First-principles data

Calculations on a surface Zn atom (bonded to 3 O, and to S of the adsorbate; 0.1 Å above the adsorbate-free surface's top heavy atom; Zn-O 1.96 to 2.09 Å, Zn-adsorbate S 2.34 Å) beside reacted H2S (split into SH (on Zn) and H (on O)) on bare wurtzite ZnO(10-10) (coverage 0.75 per nm²) with HSE06 ΔSCF on r2SCAN+rVV10 geometries (remark: its lab check passed, but had no case like this; other products may be lower) yield a Zn 2p3/2 relative binding energy (substrate line set to zero) of 0.81 eV.